{"formula": "SrTa4V2O16", "sg": "Amm2", "xc": "DFT-r2SCAN", "net magnetization [μ_B/atom]": 0.0}
{"formula": "LaNi9Ge4", "sg": "I4/mcm", "xc": "DFT-PBE", "net magnetization [μ_B/atom]": 0.0}
{"formula": "MnTiO2Br2", "sg": "Pmm2", "xc": "vdW-DF-cx", "net magnetization [μ_B/atom]": 0.0}
{"formula": "MgOsO3", "sg": "R-3", "xc": "DFT-PBEsol", "net magnetization [μ_B/atom]": 0.2}
{"formula": "CsCoAsO4", "sg": "Pna2_1", "xc": "PBE+U", "net magnetization [μ_B/atom]": 0.0}
{"formula": "CrNbC2", "sg": "R-3m", "xc": "DFT-PBE", "net magnetization [μ_B/atom]": 0.4}
{"formula": "CoAg", "sg": "R-3m", "xc": "DFT-PBE", "net magnetization [μ_B/atom]": 0.9}
{"formula": "Ba2EuGd4O9", "sg": "R3", "xc": "PBE+U", "net magnetization [μ_B/atom]": 2.2}